Simulation summary

Q: What does r2SCAN meta-GGA give for near-interfacial nitrogen vacancy in the Al₂O₃/Al₀.₂₅Ga₀.₇₅N(0001) system (1.5 Å into the Al0.25Ga0.75N from interface 1, the Ga face, (0001), of Al0.25Ga0.75N against Al2O3) (remark: one site in one model; a metastable level in HSE06; the defect moves or rebonds away from this site; includes a wider rearrangement of the stack; an unsure charge correction; the same calculation in HSE06 missed its lab check)?
A: The +3/+2 CTL relative to the Al₀.₂₅Ga₀.₇₅N VBM is 2.44 eV and the +2/+1 CTL relative to the Al₀.₂₅Ga₀.₇₅N VBM is 1.06 eV.

Q: What does LAK on r2SCAN geometries give for an O atom (bonded to 3 Ga at 1.82 to 1.88 Å) in amorphous In-Ga-O with In:Ga = 1:1 (defect-free, quenched sample 8) (remark: such values missed their lab check; a learned potential made the glass)?
A: The ¹⁷O C_Q is 5.06 MHz.